Calculated properties

Within hybrid DFT (HSE06), a substitutional F impurity at the O site adjacent to the F interstitial in monoclinic O2Zr (charge +1, spin 1/2, on the O site with 3 Zr at a mean 2.09 Å, about C1 symmetry, nucleus: F with 1 O at 2.09 Å, 3 Zr at 2.18 to 2.63 Å and 1 F at 2.24 Å, part of the defect, 2.09 Å from the atom with the most spin) (remark: in a test radical the isotropic part was over 25% off the all-electron value) is found to have a ¹⁹F isotropic hfc constant of 275 MHz and an anisotropic ¹⁹F hyperfine constant b (A∥ = a + 2b) of 258 MHz.
A substitutional F impurity at the O site adjacent to a substitutional W impurity at the Hf site in hafnium zirconium oxide HfZrO4 (Pc) (polar orthorhombic phase, Hf and Zr in alternate (001) planes, charge 0, spin 3/2, on the O site with 2 Hf and 1 Zr at a mean 2.11 Å, about C1 symmetry, nucleus: F with 1 W at 2.20 Å, 1 Zr at 2.28 Å, 1 Hf at 2.32 Å and 1 O at 2.52 Å, part of the defect, 2.2 Å from the atom with the most spin) was studied in DD-PBE0 on HSE06 geometries, where its ¹⁹F isotropic hfc constant equals 13.1 MHz, its anisotropic ¹⁹F hyperfine constant b (A∥ = a + 2b) equals 8.67 MHz and its N↑ − N↓ in the atom's Voronoi cell equals 0.075 electrons.
A Si antisite on the C site adjacent to the F interstitial in 4H-CSi (4H polytype, charge 0, spin 1/2, on the hexagonal site of C, about Cs symmetry, nucleus: F with 4 Si at 1.90 to 2.07 Å, part of the defect, 1.9 Å from the atom with the most spin) was studied in r2SCAN on HSE06 geometries (remark: this charge is never the stable one; in a test radical the isotropic part was over 25% off the all-electron value), where its ¹⁹F isotropic hfc constant equals 363 MHz and its anisotropic ¹⁹F hyperfine constant b (A∥ = a + 2b) equals 142 MHz.